First-principles data

| Crystal | Symmetry | System | Theory | Remark | Result |
|---|---|---|---|---|---|
| Ag2Cu3 | I4/mmm | (001) surface, 8.7 Å film | vdW-DF-cx | doubtful | work function 4.32 eV |
| Pd$_2$B(001) surface | #58 | 6.2 Å thick film | r2SCAN+SOC | - | work function 4.90 eV |
| Co2PtPd | P4/nmm | (100) surface, 4.0 Å film | GAM | - | work function 4.40 eV |
| HfZrS$_2$Se$_2$ | #10 | Se-site Bi (Bi$_{\mathrm{Se}}$) (next to 3 Zr), 1/8 substitution | HSE06+D3(BJ) | doubtful: it includes the strain energy of another functional's geometry | substitution energy 3.02 eV |